tetragonal Sr2CuZnO4 (P4/mmm), on the lattice of Ba2CuZnO4 by PBEsol => density of states within about 0.2 eV of the Fermi energy 0.089 states/eV per atom
orthorhombic ScCu4Ga (Cmmm) by PBEsol => density of states within about 0.2 eV of the Fermi energy 0.519 states/eV per atom, arithmetic mean of the Voigt and Reuss shear moduli 58.98 GPa, modulus of elasticity (Hill average) 153.9 GPa, orientationally averaged unscreened plasma frequency 5.842 eV, ⟨ρλ⟩ (orientational average) 9.150 10⁻¹⁶ Ω m², Hill-averaged Poisson ratio 0.305
NiGe (P4/nmm), -3% biaxial strain in the (110) plane by PBEsol => density of states within about 0.2 eV of the Fermi energy 0.329 states/eV per atom, average Fermi velocity 5.661 10⁵ m/s, elastic strain energy 30.30 meV per atom, mean biaxial stress (tension positive) -13.45 GPa
trigonal NbWSe2Te2 (P3m1) by PBEsol => density of states within about 0.2 eV of the Fermi energy 0.569 states/eV per atom
orthorhombic SiPb (Ibam), on the lattice of SiSn by LDA (remark: doubtful) => density of states within about 0.2 eV of the Fermi energy 0.482 states/eV per atom
tetragonal Pd2AuZn3 (P4/mmm), at 5 GPa by PBEsol+SOC => density of states within about 0.2 eV of the Fermi energy 0.294 states/eV per atom
orthorhombic Y2NiCu (Amm2), on the lattice of La2NiCu by PBEsol => density of states within about 0.2 eV of the Fermi energy 0.771 states/eV per atom, average Fermi velocity 3.647 10⁵ m/s, orientationally averaged unscreened plasma frequency 3.522 eV, ⟨ρλ⟩ (orientational average) 16.42 10⁻¹⁶ Ω m²
orthorhombic ordered Sr0.5Ca0.5Ga (Amm2) by SCAN+rVV10 => density of states within about 0.2 eV of the Fermi energy 0.471 states/eV per atom, average Fermi velocity 5.157 10⁵ m/s
trigonal MgLaPt2P2 (P-3m1) by HSEsol => density of states within about 0.2 eV of the Fermi energy 0.191 states/eV per atom, arithmetic mean of the Voigt and Reuss shear moduli 35.58 GPa, modulus of elasticity (Hill average) 97.21 GPa, c11 254.9 GPa, c12 151.9 GPa, c13 64.10 GPa
cubic YCuPdIn (F-43m), on the lattice of YPtPdIn by HSE06 => density of states within about 0.2 eV of the Fermi energy 0.484 states/eV per atom, average Fermi velocity 6.600 10⁵ m/s
trigonal TiTa2CN2 (P3m1) by LAK => density of states within about 0.2 eV of the Fermi energy 0.430 states/eV per atom, degree of spin polarisation around E_F 14.97 %, largest local magnetic moment (spin contribution) 0.535 μB
tetragonal ScAu2Zn (P4/mmm) by HSE06 => density of states within about 0.2 eV of the Fermi energy 0.372 states/eV per atom, average Fermi velocity 7.860 10⁵ m/s
tetragonal Zr2Sn (I4/mmm) by HSE06 => density of states within about 0.2 eV of the Fermi energy 0.385 states/eV per atom, average Fermi velocity 3.357 10⁵ m/s, arithmetic mean of the Voigt and Reuss shear moduli 63.52 GPa, modulus of elasticity (Hill average) 160.7 GPa, c11 169.0 GPa, c12 104.4 GPa
InB3P2As2 (P3m1) by r2SCAN => density of states within about 0.2 eV of the Fermi energy 0.159 states/eV per atom
cubic Ti6PdIn (Pm-3) by LAK (remark: doubtful: the average over energy may be far from the value at the Fermi level itself, and can even change the other way) => density of states within about 0.2 eV of the Fermi energy 1.076 states/eV per atom
cubic NiAlGe (F-43m), at 16 GPa by AM05 => density of states within about 0.2 eV of the Fermi energy 0.309 states/eV per atom, average Fermi velocity 9.454 10⁵ m/s